First-principles data

1. SnGeS2 (space group Pmn21, orthorhombic): r2SCAN n_a 3.560, refractive index for light polarized along the b axis 3.480, index of refraction for c-polarized light 3.331
2. AlGaSeS (space group P3m1, trigonal): r2SCAN n_o 2.533, index of refraction for c-polarized light 2.200